First-principles data

Crystal & Space group & Case & Method & Remark & Result \\
\hline
Ca3Zr3Sn2C2 & P-4m2 & - & PBEsol & - & average DOS within approximately ±0.2 eV of the Fermi level 0.505 states/eV per atom \\
monoclinic Mo$_3$TaCN & Cm & biaxial ε$_∥$ = +1.5%, (001) plane & r²SCAN & - & average DOS within approximately ±0.2 eV of the Fermi level 0.552 states/eV per atom; ΔE vs. the undeformed cell 7.212 meV atom⁻¹; ⟨σ$_∥$⟩ (tension positive) 5.840 GPa \\
InLiO & P4/mmm & - & r2SCAN+D3(BJ) & - & average DOS within approximately ±0.2 eV of the Fermi level 0.129 states/eV per atom \\
orthorhombic TiZrBa$_2$Se$_6$ & Pmm2 & at a pressure of 6 GPa & LDA & doubtful: the k-mesh, or the interpolation on it, may be too coarse & average DOS within approximately ±0.2 eV of the Fermi level 0.153 states/eV per atom \\
Gd2Pd2Pb & P4/mbm & - & PBEsol & - & average DOS within approximately ±0.2 eV of the Fermi level 0.613 states/eV per atom; spin polarization near E$_F$ 3.95 %; largest atomic spin magnetic moment 6.796 μ_B \\
monoclinic MoW$_3$VC$_4$N & Cm & - & SCAN & - & average DOS within approximately ±0.2 eV of the Fermi level 0.153 states/eV per atom \\
hexagonal SnIn$_2$CuO$_6$ & P-6m2 & in the unit cell of CdIn$_2$SnO$_6$ & r²SCAN & - & average DOS within approximately ±0.2 eV of the Fermi level 0.102 states/eV per atom; largest atomic spin magnetic moment 0.771 μ_B \\
α-Zr & P6$_3$/mmc & biaxial ε$_∥$ = +1%, (10-10) plane & PBEsol & - & average DOS within approximately ±0.2 eV of the Fermi level 1.054 states/eV per atom; Fermi-surface average of v$_F$ 3.315 10⁵ m/s; ΔE vs. the undeformed cell 2.154 meV atom⁻¹; ⟨σ$_∥$⟩ (tension positive) 1.584 GPa \\